r2SCAN gives the (101) surface of tetragonal triiron boride in I-4 a surface energy of 2.61 J m⁻².

PBEsol gives the (101) surface of D8m Cr₅Si₃ (spin-restricted) a surface energy of 2.69 J m⁻².